Computed values

We ran r²SCAN on Zr$_{2}$NiAl$_{8}$ [P4/mmm] and found that its theoretical bandgap is 0.00 eV.
When HfZrTiZn [P4mm] is calculated with r²SCAN, the average Bader charge of Hf is -0.12 e, the average Bader charge of Zr is 0.54 e, the average Bader charge of Ti is 0.72 e and the average Bader charge of Zn is -1.14 e.
When Y$_{2}$PtCuGa$_{4}$ [Amm2] is calculated with r²SCAN, the bulk modulus is 107 GPa.
We ran r²SCAN on Hf3Ni3PdAs4 [Pm] and found that its average QTAIM atomic volume of Hf is 13.5 Å³, its average QTAIM atomic volume of Ni is 12.9 Å³, its average QTAIM atomic volume of Pd is 17.8 Å³ and its average QTAIM atomic volume of As is 20.5 Å³.